Computed values

one Zr atom on free-standing monolayer 1H-WS2 with one S vacancy in the upper face, at the transition state for passing through | r2SCAN+rVV10 | deformation energy of the sheet: 7.99 eV
single In atom on suspended single-layer InSe with one V_Se in the top face, at the energy maximum along the penetration reaction coordinate | r2SCAN+rVV10 | deformation energy of the sheet: 3.15 eV
one Ag atom adsorbed on 6% biaxially tensile-strained free-standing pristine monolayer 1H-MoS2, at the energy maximum along the penetration reaction coordinate | r2SCAN+rVV10 | deformation energy of the sheet: 3.98 eV
one Co atom on free-standing monolayer h-BN with a divacancy, at the transition state for passing through | r2SCAN+rVV10 | deformation energy of the sheet: 0.79 eV